Calculated properties

When the dissociation of adsorbed (CH3)3CNH2 into adsorbed CH3C(CH2)(CH3)NH2 and H on Ru(0001) with 1.3 preadsorbed ethylbenzene molecules per nm² (1.59 nm² cell, PhEt: ethylbenzene) is calculated with harmonic transition-state theory on rev-vdW-DF2 (remark: this method missed its lab check on clean surfaces' barriers; any barrier to entering the layer is left out; may be too fast, as any rise to the separated fragments isn't counted), the log10 of the reaction probability per collision from the gas (300 °C, if the layer doesn't block it) is -0.1.
We ran harmonic transition-state theory on optB88-vdW//rev-vdW-DF2 on the reaction SiH3N(CH3)2* → SiH2N(CH3)2* + H* on Si-terminated C54-TiSi2(111) precovered with 8.8 CH3 per nm² (1.36 nm² cell) (remark: the same calculation in rev-vdW-DF2 missed its lab check on clean surfaces' barriers; the barrier may be far too high, as the path may not begin at the reactant's lowest pose; the surface itself rearranges; the layer rearranges into a higher form than its reference, and a lower one may exist; may include a further rebuilding of the surface; may be too fast, as any rise to the separated fragments isn't counted) and found that its log10 of the reaction probability per collision from the gas (300 °C, if the layer doesn't block it) is -12.6.
When the reaction Rh(acac)(CO)2* → Rh(CO)2* + acac* on Rh(111) precovered with 6.4 CH3 per nm² (1.57 nm² cell, acac: acetylacetonate) is calculated with harmonic transition-state theory on r2SCAN+rVV10//rev-vdW-DF2 (remark: the same calculation in rev-vdW-DF2 missed its lab check on clean surfaces' barriers; any barrier to entering the layer is left out; DFT didn't follow the whole path; the slab's lower magnetic state isn't used; may be too fast, as any rise to the separated fragments isn't counted), the log10 of the reaction probability per collision from the gas (300 °C, if the layer doesn't block it) is -5.2.
We ran harmonic transition-state theory on r2SCAN+rVV10//rev-vdW-DF2 on the reaction HCOOH* → COOH* + H* on Ir(111) precovered with 2.9 PF3 per nm² (1.03 nm² cell) (remark: the same calculation in rev-vdW-DF2 missed its lab check on clean surfaces' barriers; any barrier to entering the layer is left out) and found that its log10 of the reaction probability per collision from the gas (300 °C, if the layer doesn't block it) is -1.0.
We ran harmonic transition-state theory on RPBE//rev-vdW-DF2 on the reaction N2H4* → 2 NH2* on Mo(110) precovered with 2.3 acac per nm² (1.75 nm² cell, acac: acetylacetonate) (remark: the layer has a lower arrangement that the search missed; any barrier to entering the layer is left out) and found that its log10 of the reaction probability per collision from the gas (300 °C, if the layer doesn't block it) is -2.9.